Simulation summary

compound, space group, method, E_g (HSE06+SOC) [eV], "E_inv (HSE06, negative for inverted bands) [eV]", HSE06 topological band gap [eV]
rutile PtO2, P42/mnm, HSE06 with spin-orbit coupling, 0.71, 0.71, 0.00
SrLaSn₂As, P2₁/m, HSE06 with spin-orbit coupling, 0.00, -0.11, 0.00